Computed values

- a-InGaZnO4 at a low density of 5.53 g/cm³, O atom (bonded to 2 In and 1 Zn; 3.43 Å from the defect) at an O vacancy (charge 0; the missing O was bonded to 1 In, 2 Ga and 1 Zn; nearest metals Zn at 1.5 Å, Ga at 1.7 Å, Ga at 2.3 Å, In at 2.4 Å and Ga at 3.7 Å): HSE06 on r2SCAN geometries (remark: such values missed their lab check; a learned potential made the glass) quadrupole coupling C_Q of ¹⁷O 5.33 MHz